{"compound": "rhombohedral Sc8C3OSe4", "space_group": "R-3m", "method": "r²SCAN", "resistivity times mean free path along worst axis [×10⁻¹⁶ Ω m²]": 35.5}
{"compound": "rhombohedral HfAu4Zn2", "space_group": "R-3m", "method": "r²SCAN", "resistivity times mean free path along worst axis [×10⁻¹⁶ Ω m²]": 21.2}
{"compound": "tetragonal LaCoRuGe2", "space_group": "I-4m2", "method": "r²SCAN", "resistivity times mean free path along worst axis [×10⁻¹⁶ Ω m²]": 23.2}
{"compound": "tetragonal Ca2Ni6P5", "space_group": "I4/mmm", "method": "r²SCAN", "resistivity times mean free path along worst axis [×10⁻¹⁶ Ω m²]": 19.0}
{"compound": "tetragonal La3Ga4Ge", "space_group": "I4/mcm", "method": "r²SCAN", "resistivity times mean free path along worst axis [×10⁻¹⁶ Ω m²]": 28.2}
{"compound": "monoclinic Ca3Zr2TaN6", "space_group": "C2/m", "method": "r²SCAN", "resistivity times mean free path along worst axis [×10⁻¹⁶ Ω m²]": 26.3}
{"compound": "rhombohedral Ta2Ni3Si", "space_group": "R-3m", "method": "r²SCAN", "resistivity times mean free path along worst axis [×10⁻¹⁶ Ω m²]": 16.9, "spin polarisation of current [%]": 17}
{"compound": "trigonal Pt3Sb2", "space_group": "P-3m1", "method": "r²SCAN", "resistivity times mean free path along worst axis [×10⁻¹⁶ Ω m²]": 16.8}
{"compound": "tetragonal Li4AuTl3", "space_group": "P4/mmm", "method": "r²SCAN", "resistivity times mean free path along worst axis [×10⁻¹⁶ Ω m²]": 12.3}
{"compound": "monoclinic Mg8Ni2Rh", "space_group": "C2/m", "method": "r²SCAN", "resistivity times mean free path along worst axis [×10⁻¹⁶ Ω m²]": 18.2}
{"compound": "monoclinic Zr5Ge2", "space_group": "C2/c", "method": "r²SCAN", "resistivity times mean free path along worst axis [×10⁻¹⁶ Ω m²]": 33.1}
{"compound": "rhombohedral Ba8RhPt3", "space_group": "R-3m", "method": "r2SCAN+rVV10", "resistivity times mean free path along worst axis [×10⁻¹⁶ Ω m²]": 45.6}
{"compound": "Ca8Pd3Ag2", "space_group": "Cmmm", "method": "r²SCAN", "resistivity times mean free path along worst axis [×10⁻¹⁶ Ω m²]": 27.4}
{"compound": "Tm", "space_group": "R-3m", "method": "r²SCAN", "resistivity times mean free path along worst axis [×10⁻¹⁶ Ω m²]": 69.9}
{"compound": "tetragonal ScHfCo2", "space_group": "P4/mmm", "method": "r²SCAN", "resistivity times mean free path along worst axis [×10⁻¹⁶ Ω m²]": 13.2, "spin polarisation of current [%]": 71}
{"compound": "orthorhombic Ca3Ga2", "space_group": "Immm", "method": "r²SCAN", "resistivity times mean free path along worst axis [×10⁻¹⁶ Ω m²]": 35.4}
{"compound": "orthorhombic CaLa3Zn2", "space_group": "Pmc2_1", "method": "r²SCAN", "resistivity times mean free path along worst axis [×10⁻¹⁶ Ω m²]": 39.3}
{"compound": "CsBeP", "space_group": "P4/nmm", "method": "r2SCAN+rVV10", "resistivity times mean free path along worst axis [×10⁻¹⁶ Ω m²]": 158}
{"compound": "orthorhombic Zr5Zn3", "space_group": "Cmmm", "method": "r²SCAN", "resistivity times mean free path along worst axis [×10⁻¹⁶ Ω m²]": 23.1}
{"compound": "orthorhombic MnRu6Ga5", "space_group": "Cmmm", "method": "r²SCAN", "resistivity times mean free path along worst axis [×10⁻¹⁶ Ω m²]": 15.7}
{"compound": "orthorhombic NbMoCo6", "space_group": "Pmm2", "method": "r²SCAN", "resistivity times mean free path along worst axis [×10⁻¹⁶ Ω m²]": 44.9}
{"compound": "one-dimensional long-period superstructure PdCu3", "space_group": "P4/mmm", "method": "r²SCAN", "resistivity times mean free path along worst axis [×10⁻¹⁶ Ω m²]": 14.3}
{"compound": "orthorhombic CaPdAl2", "space_group": "Cmcm", "method": "r²SCAN", "resistivity times mean free path along worst axis [×10⁻¹⁶ Ω m²]": 19.8}
{"compound": "TiMn2Pd8", "space_group": "C2/m", "method": "r²SCAN", "resistivity times mean free path along worst axis [×10⁻¹⁶ Ω m²]": 33.7}